| crystal | system | method | remark | result |
|---|---|---|---|---|
| elementary step SiBrCl2* → SiBrCl* + Cl* over the silicon-terminated (021) facet of C49-phase TiSi2 (axis convention a < c < b) | - | rev-vdW-DF2 | the saddle has no imaginary mode on a rigid slab; the barrier may be too low, as DFT didn't follow the whole path | silicon-chlorine distance in the activated complex (bond being broken) 2.88 angstrom; net Bader charge of the adsorbate at the transition state -0.75 e; ZPE(TS) − ZPE(reactant state) -0.03 eV |
| reaction SiCl* + H* → HCl* + Si* on Si-terminated tetragonal MoSi2(112) precovered with 7.3 Si per nm² | slab area 1.24 × 10⁻¹⁴ cm² per cell | rev-vdW-DF2 | the barrier may be too high, as the path starts above the reactants' lowest state; the surface itself rearranges; the layer rearranges into a lower form than its reference; the search may have missed a lower arrangement of the layer | silicon-chlorine distance in the activated complex (bond being broken) 2.83 angstrom; dTS(Cl-H), forming bond 1.62 angstrom; transition-state imaginary-mode wavenumber with immobile slab atoms, sign dropped 525 1/cm; net Bader charge of the adsorbate at the transition state -0.24 e; ZPE(TS) − ZPE(reactant state) -0.13 eV |
| *SiClN(C(CH3)(NCH3))(CH3) dissociation to *SiN(C(CH3)(NCH3))(CH3) + *Cl on the Si termination of RhSi(011) (MnP-type cell with b < a < c) | - | rev-vdW-DF2 | the saddle has no imaginary mode on a rigid slab | silicon-chlorine distance in the activated complex (bond being broken) 2.34 angstrom; net Bader charge of the adsorbate at the transition state -0.11 e; ZPE(TS) − ZPE(reactant state) -0.02 eV |
| reaction cyclo[CH(SiCl2)CHCHCHCH]* → cyclo[CH(SiCl)CHCHCHCH]* + Cl* on Si-terminated TiSi(210) (axes b < c < a) | - | rev-vdW-DF2 | - | silicon-chlorine distance in the activated complex (bond being broken) 3.01 angstrom; transition-state imaginary-mode wavenumber with immobile slab atoms, sign dropped 61 1/cm; net Bader charge of the adsorbate at the transition state -0.93 e; ZPE(TS) − ZPE(reactant state) -0.01 eV |